Simulation summary

Within rev-vdW-DF2//r²SCAN+rVV10, AlMe2(OiPr) adsorbed on fluorinated anatase TiO2(101), with 5.2 terminal F and 5.2 bridging F per nm² (coverage 0.86 × 10¹⁴ cm⁻², molecular state) (remark: not checked against measurements; counts from the monomer, though the vapour can be largely dimers) is found to have an electronic adsorption energy ΔE_ads, exothermic negative of -1.43 eV. octafluorocyclobutane adsorbed on α-cristobalite SiO2(101) with 4.9 F per nm² (coverage 0.61 × 10¹⁴ cm⁻², molecular state) was studied in rev-vdW-DF2//r²SCAN+rVV10 (remark: not checked against measurements), where its electronic adsorption energy ΔE_ads, exothermic negative equals -0.28 eV. Within RPBE//rev-vdW-DF2, NiCp(NO) adsorbed on Ni/Si-terminated NiSi(111) precovered with 2.6 N(CH3)2 per nm² (A = 1.16 nm²) (remark: the same calculation in rev-vdW-DF2 missed its lab check on clean surfaces; the layer rearranges into a higher form than its reference, and a lower one may exist; an adsorbed state may be short-lived) is found to have an adsorbate binding energy (negative = attractive) of 0.20 eV and an adsorption energy penalty vs. the clean surface (positive = weaker binding) of 1.52 eV. Within r²SCAN+rVV10, clean beta-phase Si3N4(10-10) substrate after PH3 adsorption (coverage 0.76 × 10¹⁴ cm⁻², molecular state) (remark: not checked against measurements) is found to have an electronic adsorption energy ΔE_ads, exothermic negative of -1.32 eV. Within optB88-vdW//rev-vdW-DF2, chd adsorbed on Ru(0001) precovered with 1.9 (MeCp) per nm² (1.59 nm² cell, chd: 1,3-cyclohexadiene) (remark: the same calculation in rev-vdW-DF2 missed its lab check on clean surfaces) is found to have an adsorbate binding energy (negative = attractive) of -1.96 eV. CH3 adsorbed on a (111) iridium surface already carrying 3.1 acetylacetonate groups per square nanometer (1.61 nm² cell, acac: acetylacetonate) was studied in RPBE//rev-vdW-DF2 (remark: the same calculation in rev-vdW-DF2 missed its lab check on clean surfaces; the layer rearranges into a higher form than its reference, and a lower one may exist; the layer has a lower arrangement that the search missed; the search may have missed a lower arrangement of the layer), where its adsorbate binding energy (negative = attractive) equals -0.94 eV. CoCp2 adsorbed on bare Cu(100) (coverage 0.99 × 10¹⁴ cm⁻², molecular state) was studied in rev-vdW-DF2 (remark: the same calculation in r2SCAN+rVV10 missed its lab check), where its electronic adsorption energy ΔE_ads, exothermic negative equals -1.12 eV. Within rev-vdW-DF2, Rh(EtCp)(chd) adsorbed on Rh(211) precovered with 11.2 H per nm² (1.78 nm² cell, chd: 1,3-cyclohexadiene) (remark: this method missed its lab check on clean surfaces) is found to have an adsorbate binding energy (negative = attractive) of -2.86 eV. hexafluoroacetylacetone (enol) adsorbed on aminated monoclinic HfO2(001), with 3.8 bridging NH2 and 3.8 bridging OH per nm² (coverage 0.95 × 10¹⁴ cm⁻², molecular state) was studied in rev-vdW-DF2//r²SCAN+rVV10 (remark: not checked against measurements; the surface is metastable, as it has a lower form; at best metastable, as a reacted form is lower in r2SCAN+rVV10; a bond of the surface opens), where its electronic adsorption energy ΔE_ads, exothermic negative equals -0.88 eV. Zr(NMe2)4 adsorbed on GaN(0001), with OH on three in four of the top Ga atoms and H2O on the rest (coverage 0.95 × 10¹⁴ cm⁻², molecular state) was studied in RPBE-D3//r²SCAN+rVV10 (remark: not checked against measurements; the slab has an unscreened polarization field; the surface is metastable, as it has a lower form; at best metastable, as a reacted form is lower in r2SCAN+rVV10), where its electronic adsorption energy ΔE_ads, exothermic negative equals -1.02 eV. Within rev-vdW-DF2, CH3CH2OH adsorbed on Mo(110) precovered with 5.3 I per nm² (1.12 nm² cell) (remark: this method missed its lab check on clean surfaces; the layer rearranges into a higher form than its reference, and a lower one may exist) is found to have an adsorbate binding energy (negative = attractive) of -0.80 eV and an adsorption energy penalty vs. the clean surface (positive = weaker binding) of 0.12 eV. RuCp2 adsorbed on Pt(111), with a quarter layer of O in fcc hollows (2×2) (coverage 0.94 × 10¹⁴ cm⁻², molecular state) was studied in vdW-DF2 (remark: not checked against measurements; partly dissociated, with a bond stretched by over 18%; a bond of the surface opens), where its electronic adsorption energy ΔE_ads, exothermic negative equals -0.43 eV. Within ωB97M-V//r²SCAN+rVV10, BCl3 on the fully Ge–Cl terminated Ge(111) surface (coverage 0.80 × 10¹⁴ cm⁻², molecular state) (remark: not checked against measurements) is found to have an electronic adsorption energy ΔE_ads, exothermic negative of -0.30 eV. Within optB88-vdW//rev-vdW-DF2, H2 adsorbed on Ru/Si-terminated CsCl-type RuSi(110) precovered with 14.4 Si per nm² (0.97 nm² cell) (remark: the same calculation in rev-vdW-DF2 missed its lab check on clean surfaces) is found to have an adsorbate binding energy (negative = attractive) of -0.07 eV. CH3NH2 on Si/Ti-terminated Ti5Si3(0001) was studied in r²SCAN+rVV10//rev-vdW-DF2 (remark: the same calculation in rev-vdW-DF2 missed its lab check; run without spin, with rev-vdW-DF2's change with spin added; the program warned about an electronic state), where its adsorbate binding energy (negative = attractive) equals -1.53 eV and its reaction energy to form it from the gases CH4, NH3 and H2 equals -0.38 eV. Within optB88-vdW//rev-vdW-DF2, Si2H6* on Co/Si-terminated CoSi(100) bearing 3.2 pre-adsorbed N,N′-dimethylacetamidinate (Me-amd) ligands per nm² (1.56 nm² cell, Me-amd: N,N'-dimethylacetamidinate) (remark: the same calculation in rev-vdW-DF2 missed its lab check on clean surfaces; it may split as it lands; the layer has a lower arrangement that the search missed) is found to have an adsorbate binding energy (negative = attractive) of -0.81 eV. Within RPBE-D3//r²SCAN+rVV10, pyridine adsorbed on bare tetragonal SrTiO3(001), TiO2-ended (coverage 0.83 per nm², intact) (remark: the real surface's reconstruction is left out) is found to have an electronic adsorption energy ΔE_ads, exothermic negative of -1.22 eV. Within RPBE//rev-vdW-DF2, the I adatom on Si-terminated tetragonal MoSi2(112) at an initial Cl coverage of 8.1 nm⁻² (A = 1.24 nm²) (remark: the same calculation in rev-vdW-DF2 missed its lab check on clean surfaces; the surface itself rearranges; the layer rearranges into a higher form than its reference, and a lower one may exist; the layer has a lower arrangement that the search missed; may include a further rebuilding of the surface) is found to have an adsorbate binding energy (negative = attractive) of -0.51 eV and an adsorption energy penalty vs. the clean surface (positive = weaker binding) of 1.82 eV. Al(EtCp) adsorbed on Al/Ru-terminated RuAl(110) was studied in rev-vdW-DF2 (remark: this method missed its lab check), where its adsorbate binding energy (negative = attractive) equals -3.23 eV and its energy of formation from Al(s), CH4(g) and H2(g) equals 4.63 eV. Within HSE06-D3//r²SCAN+rVV10, CH3F adsorbed on bare monoclinic ZrO2(-111) (coverage 0.75 per nm², intact) (remark: not checked against measurements) is found to have an electronic adsorption energy ΔE_ads, exothermic negative of -0.67 eV. Cu(iPr-amd) adsorbed on Al-terminated θ-CuAl2(001) precovered with 5.5 C2H5 per nm² (1.83 nm² cell, iPr-amd: N,N'-diisopropylacetamidinate) was studied in rev-vdW-DF2 (remark: this method missed its lab check on clean surfaces; the surface itself rearranges; the layer rearranges into a higher form than its reference, and a lower one may exist; an adsorbed state may be short-lived), where its adsorbate binding energy (negative = attractive) equals -2.26 eV and its adsorption energy penalty vs. the clean surface (positive = weaker binding) equals 2.05 eV. Co(iPr-amd)2 adsorbed on Si-terminated CoSi2(111) precovered with 0.7 iPr-amd per nm² (1.49 nm² cell, iPr-amd: N,N'-diisopropylacetamidinate) was studied in r²SCAN+rVV10//rev-vdW-DF2 (remark: the same calculation in rev-vdW-DF2 missed its lab check on clean surfaces; may be bound too weakly, as this method favours another spin), where its adsorbate binding energy (negative = attractive) equals -1.59 eV. Si2H6 adsorbed on Si-terminated tetragonal WSi2(112) precovered with 9.6 CO per nm² (1.24 nm² cell) was studied in optB88-vdW//rev-vdW-DF2 (remark: the same calculation in rev-vdW-DF2 missed its lab check on clean surfaces; the surface itself rearranges; the layer rearranges into a lower form than its reference; an adsorbed state may be short-lived; the layer has a lower arrangement that the search missed; the search may have missed a lower arrangement of the layer; may include a further rebuilding of the surface; the layer is metastable), where its adsorbate binding energy (negative = attractive) equals -0.53 eV and its adsorption energy penalty vs. the clean surface (positive = weaker binding) equals -0.07 eV. Within r²SCAN+rVV10//rev-vdW-DF2, SiH3Cl(ads) on TaSi2(10-12) with Si termination and a precoverage of 11.8 Si/nm² (A = 1.53 nm²) (remark: the same calculation in rev-vdW-DF2 missed its lab check on clean surfaces) is found to have an adsorbate binding energy (negative = attractive) of -0.42 eV.